First-principles data

NaLuCo4O8 (F-43m) was studied in PBEsol, where its formation enthalpy equals -1.6 eV/atom.
monoclinic C$_{12}$H$_{14}$N$_4$O$_2$ (#14) (at 6 GPa) was studied in HSE06+D3 (remark: doubtful), where its hole effective mass (harmonic mean over directions) equals 5.108 m_0.